First-principles data

PBEsol predicts that intermetallic Co₄RuNiAl₂ (space group Cmmm) has a ρ_calc of 8.260 g cm⁻³, an average nearest-neighbor distance ⟨dNN⟩ of 2.500 Å, a cell parameter a of 5.072 Å, a length of lattice vector b of 7.041 Å, a c of 5.060 Å and an average distance from the Ru site to its 12 nearest neighbors of 2.526 Å. SevenNet-0 (machine-learned potential) predicts that Ca₂CdO₆Se (space group Fm-3m) has a frequency of the lowest Γ-point optical mode (negative values denote imaginary frequencies) of -219.7 cm-1.